formula; symmetry; functional; remark; result
Co₅Cr; Amm2, orthorhombic; MACE-MPA-0 (machine-learned potential); -; "shear modulus (Hill average) 99.06 GPa; Young's modulus (Hill average) 256.6 GPa; Poisson's ratio (Hill average) 0.295; longitudinal speed of sound in a polycrystal 6.194 km/s; transverse speed of sound in a polycrystal 3.339 km/s; elastic Debye temperature 502.1 K"
Bi₂Cs₃CuRb₂; R3̄m, rhombohedral; PET-OMat-S (machine-learned potential); -; "shear modulus (Hill average) 4.68 GPa; Young's modulus (Hill average) 12.31 GPa; elastic constant C11 20.94 GPa; elastic constant C12 9.02 GPa; elastic constant C13 3.42 GPa; elastic constant C33 26.78 GPa"
CaZnAl; Imm2; SevenNet-l3i5 (machine-learned potential); -; "shear modulus (Hill average) 18.20 GPa; Young's modulus (Hill average) 47.87 GPa; Poisson's ratio (Hill average) 0.315; longitudinal speed of sound in a polycrystal 4.496 km/s; transverse speed of sound in a polycrystal 2.338 km/s; elastic Debye temperature 277.9 K"
Al₃GaSe₈Zn₂; R3̄m, rhombohedral; GAM; -; "shear modulus (Hill average) 28.19 GPa; Young's modulus (Hill average) 72.25 GPa; highest zone-centre vibration of the computed cell 331.3 cm⁻¹; energy of mixing from ZnGa2Se4 and ZnAl2Se4 in the Fd-3m structure 1.916 meV/atom; Poisson's ratio (Hill average) 0.281; longitudinal speed of sound in a polycrystal 4.422 km/s"
CoF₆LiMgNa; R3, rhombohedral; MACE-MPA-0 (machine-learned potential); -; "shear modulus (Hill average) 35.03 GPa; Young's modulus (Hill average) 89.24 GPa; elastic constant C11 113.4 GPa; elastic constant C12 40.22 GPa; elastic constant C13 44.31 GPa; elastic constant C33 106.9 GPa"
Ga₃MnY₂; P6₃/mmc, hexagonal; PET-OMat-S (machine-learned potential); -; "shear modulus (Hill average) 45.13 GPa; Young's modulus (Hill average) 111.2 GPa; elastic constant C11 127.5 GPa; elastic constant C12 41.42 GPa; elastic constant C13 36.88 GPa; elastic constant C33 136.0 GPa"
NaBa2O6I; Fm-3m; WC; -; "shear modulus (Hill average) 55.71 GPa; Young's modulus (Hill average) 137.0 GPa; elastic constant C11 166.9 GPa; elastic constant C12 43.31 GPa; elastic constant C44 51.98 GPa; Poisson's ratio (Hill average) 0.230"
Br₄HgIn₂Pb; C2/m, monoclinic; PBEsol; -; "shear modulus (Hill average) 8.24 GPa; Young's modulus (Hill average) 21.89 GPa; Poisson's ratio (Hill average) 0.328; longitudinal speed of sound in a polycrystal 2.243 km/s; transverse speed of sound in a polycrystal 1.135 km/s; elastic Debye temperature 120.5 K"
Ta6PdPt; Pm-3; r²SCAN; -; "shear modulus (Hill average) 101.3 GPa; Young's modulus (Hill average) 265.2 GPa; energy of mixing from Ta3Pt and Ta3Pd in the Pm-3n structure -1.957 meV/atom; Poisson's ratio (Hill average) 0.308; longitudinal speed of sound in a polycrystal 4.685 km/s; transverse speed of sound in a polycrystal 2.465 km/s"
La4H3FCl8; Imm2; SevenNet-0+D3(BJ) (machine-learned potential); doubtful: it relaxed to a cell whose proportions differ from the given one's by over 8%; "shear modulus (Hill average) 20.89 GPa; Young's modulus (Hill average) 54.25 GPa; highest zone-centre vibration of the computed cell 1290 cm⁻¹; energy of mixing from LaHCl2 and LaFCl2 in the P63/mmc structure 6.648 meV/atom; Poisson's ratio (Hill average) 0.298"
Ag₆AsPSe₈; Pm, monoclinic; PET-MAD-S 1.6 (machine-learned potential); -; "shear modulus (Hill average) 12.31 GPa; Young's modulus (Hill average) 33.46 GPa; highest zone-centre vibration of the computed cell 390.0 cm⁻¹; energy of mixing from Ag3PSe4 and Ag3AsSe4 in the Pmn21 structure 1.398 meV/atom; Poisson's ratio (Hill average) 0.359; longitudinal speed of sound in a polycrystal 3.104 km/s"
AsScSr; P4/nmm, tetragonal; PET-OMat-S (machine-learned potential); -; "shear modulus (Hill average) 17.67 GPa; Young's modulus (Hill average) 41.50 GPa; elastic constant C11 66.60 GPa; elastic constant C12 14.66 GPa; elastic constant C13 8.15 GPa; elastic constant C33 22.76 GPa"
Ba₂Bi₂S₅; C2/m, monoclinic; MACE-MPA-0 (machine-learned potential); -; "shear modulus (Hill average) 15.20 GPa; Young's modulus (Hill average) 41.17 GPa; Poisson's ratio (Hill average) 0.354; longitudinal speed of sound in a polycrystal 3.635 km/s; transverse speed of sound in a polycrystal 1.726 km/s; elastic Debye temperature 184.3 K"
Ag₂RaSe₄Si; I222, orthorhombic; PET-MAD-S 1.6 (machine-learned potential); doubtful: it relaxed to a cell whose proportions differ from the given one's by over 8%; "shear modulus (Hill average) 14.66 GPa; Young's modulus (Hill average) 39.46 GPa; Poisson's ratio (Hill average) 0.346; longitudinal speed of sound in a polycrystal 3.249 km/s; transverse speed of sound in a polycrystal 1.576 km/s; elastic Debye temperature 174.4 K"
Cu₂S₃SiTeZn; Cm, monoclinic; PET-OMAD-S+D3(BJ) (machine-learned potential); -; "shear modulus (Hill average) 31.31 GPa; Young's modulus (Hill average) 83.43 GPa; Poisson's ratio (Hill average) 0.332; longitudinal speed of sound in a polycrystal 5.025 km/s; transverse speed of sound in a polycrystal 2.520 km/s; elastic Debye temperature 317.0 K"
Co₅Ga₆Mn; Immm, orthorhombic; MACE-MPA-0 (machine-learned potential); -; "shear modulus (Hill average) 62.88 GPa; Young's modulus (Hill average) 165.7 GPa; Poisson's ratio (Hill average) 0.317; longitudinal speed of sound in a polycrystal 5.203 km/s; transverse speed of sound in a polycrystal 2.691 km/s; elastic Debye temperature 389.2 K"
Al₅Co; P3̄m1, trigonal; EAM (force field); -; "shear modulus (Hill average) 32.99 GPa; Young's modulus (Hill average) 86.45 GPa; elastic constant C11 149.8 GPa; elastic constant C12 68.21 GPa; elastic constant C13 51.69 GPa; elastic constant C33 81.88 GPa"
Al₃Au₃S₅Se; Cm, monoclinic; PBEsol; -; "shear modulus (Hill average) 28.52 GPa; Young's modulus (Hill average) 76.72 GPa; highest zone-centre vibration of the computed cell 464.8 cm⁻¹; energy of mixing from AuAlS2 and AuAlSe2 in the R-3m structure 7.524 meV/atom; Poisson's ratio (Hill average) 0.345; longitudinal speed of sound in a polycrystal 4.329 km/s"
Co₃Ni; I4/mmm, tetragonal; EAM (force field); -; "shear modulus (Hill average) 66.56 GPa; Young's modulus (Hill average) 177.4 GPa; elastic constant C11 221.6 GPa; elastic constant C12 155.3 GPa; elastic constant C13 154.7 GPa; elastic constant C33 220.9 GPa"
Cs₂Pt₃S₄; Fmmm, orthorhombic; PBEsol; -; "shear modulus (Hill average) 9.71 GPa; Young's modulus (Hill average) 25.75 GPa; Poisson's ratio (Hill average) 0.327; longitudinal speed of sound in a polycrystal 2.346 km/s; transverse speed of sound in a polycrystal 1.191 km/s; elastic Debye temperature 133.5 K"
Ca₃Se₄Sn; Pm3̄m, cubic; PBEsol; -; "shear modulus (Hill average) 31.39 GPa; Young's modulus (Hill average) 78.79 GPa; highest zone-centre vibration of the computed cell 191.3 cm⁻¹; Poisson's ratio (Hill average) 0.255; longitudinal speed of sound in a polycrystal 4.612 km/s; transverse speed of sound in a polycrystal 2.645 km/s"
Bi₂SSeTe; C2/m, monoclinic; PET-MAD-S 1.6+D3(BJ) (machine-learned potential); -; "shear modulus (Hill average) 16.17 GPa; Young's modulus (Hill average) 40.58 GPa; highest zone-centre vibration of the computed cell 201.3 cm⁻¹; energy of mixing from Bi2Te2S and Bi2Se2S in the C2/m structure -0.375 meV/atom; Poisson's ratio (Hill average) 0.255"
TiRh2Al3; P4/mmm; PET-OMAD-S (machine-learned potential); -; "shear modulus (Hill average) 85.80 GPa; Young's modulus (Hill average) 216.5 GPa; elastic constant C11 266.2 GPa; elastic constant C12 91.49 GPa; elastic constant C13 112.3 GPa; elastic constant C33 203.2 GPa"
Al₃AsSb₂; Cmcm, orthorhombic; MACE-MPA-0 (machine-learned potential); -; "shear modulus (Hill average) 19.97 GPa; Young's modulus (Hill average) 53.68 GPa; highest zone-centre vibration of the computed cell 253.7 cm⁻¹; energy of mixing from AlAs and AlSb in the P63/mmc structure 11.38 meV/atom; Poisson's ratio (Hill average) 0.344; longitudinal speed of sound in a polycrystal 4.063 km/s"